{"formula": "heavily Tl-doped Si3Ge (P-4m2) with 6.25% substitution on the Ge sublattice (7.5×10²⁰ cm⁻³)", "case": "ordered alloy, periodic dopants in charge state q = 0, undoped lattice parameters from r2SCAN, w/o SOC", "xc": "LAK on r2SCAN geometries", "remark": "not checked against measurements", "free-hole-to-acceptor ratio p/NA": 1}